Computed values

Within RPBE, substitutional Si on the Ni site at the 1/2⟨110⟩ edge dislocation in nickel (Fm-3m) (Burgers vector b = 1/2⟨110⟩, ξ = ⟨112⟩, glide on (111), linear defect density of 1 per 8.7 Å) is found to have a nearest-neighbor distance of Si in the bulk of 2.50 angstrom, a Löwdin charge of Si in the bulk of -0.64 e and a Hirshfeld magnetic moment of Si in the bulk of 0.05 μ_B.